Calculated properties

[r²SCAN] O-form P2O5: static dielectric constant ε0 = 5
[PET-OMat-S (machine-learned potential)] rhombohedral GaGeSi6 (R3, rhombohedral): average volume per atom = 19 A^3/atom
[HSE06] tetragonal BaLaCuSe4 (I4mm, tetragonal): lowest ω_opt(Γ) (< 0 if imaginary) = 56.21 cm-1
[PBEsol] KCaBr3 (Cmcm), -1.5% biaxial strain in the (001) plane: average volume per atom = 31 A^3/atom
[r²SCAN] RuIr5 (Cmmm), +3% biaxial strain in the (001) plane, other dimensions held (remark: without LO-TO splitting): maximum zone-center phonon frequency (no LO-TO splitting) = 186 cm-1
[r²SCAN] triclinic TaRh2 (P-1, triclinic): density of states within about 0.4 eV of the Fermi energy = 0.574 states/eV per atom
[GW (G₀W₀@HSE06)] trigonal KScSe2 (P-3m1, trigonal): theoretical bandgap energy = 3.3 eV
[PBEsol] RhCu2Ga (P4/mmm): lowest ω_opt(Γ) (< 0 if imaginary) = 144.2 cm-1